DFT results

compound; space group; case; functional; remark; result
monoclinic TiNbAl6; C2/m; -; RPBE; -; electronic DOS in a window of about ±0.2 eV centered on the Fermi energy 0.328 states/eV per atom
B2 PtAl; -; -; AM05; -; electronic DOS in a window of about ±0.2 eV centered on the Fermi energy 0.341 states/eV per atom
tetragonal NbW2Mo; P4mm; -; DFT (PBEsol); -; "electronic DOS in a window of about ±0.2 eV centered on the Fermi energy 0.439 states/eV per atom; Fermi velocity averaged over the Fermi surface 7.570 10⁵ m/s; direction-averaged Drude plasma frequency 7.519 eV; bare in-plane plasma frequency ωp,ab 7.545 eV; intraband plasma energy for polarisation parallel to the c axis 7.466 eV; ⟨ρλ⟩ (orientational average) 8.042 10⁻¹⁶ Ω m²"
hexagonal Mn3Fe3SnGe; P-6m2; at 10 GPa; DFT-LDA; -; "electronic DOS in a window of about ±0.2 eV centered on the Fermi energy 0.933 states/eV per atom; spin polarization around the Fermi energy 6.46 %; largest atomic spin magnetic moment 1.629 μ_B"
monoclinic SiSI2; C2/m; -; r2SCAN meta-GGA; -; electronic DOS in a window of about ±0.2 eV centered on the Fermi energy 0.417 states/eV per atom
Heusler Ru2FeSi; -; -; RPBE; doubtful; electronic DOS in a window of about ±0.2 eV centered on the Fermi energy 0.612 states/eV per atom
monoclinic In3AuSn; Cm; uniaxially strained by -1% along [010]; DFT (PBE); -; "electronic DOS in a window of about ±0.2 eV centered on the Fermi energy 0.439 states/eV per atom; E_strained − E_unstrained 0.205 meV/atom; tension-positive uniaxial stress -0.112 GPa"
tetragonal Hf2CS2; I4/mmm; -; DFT-LDA; doubtful; electronic DOS in a window of about ±0.2 eV centered on the Fermi energy 0.090 states/eV per atom